First-principles data

rSCAN run on NaCl-type zinc selenide finished: calculated E_g = 0.00 eV; vs experimental value: ZnSe (F-43m): band gap = 2.58 eV (298 K)
HSE06@PBE run on KTaO3 (Pm-3m) finished: calculated E_g = 3.96 eV; vs experimental value: band gap = 3.5 eV (n-type)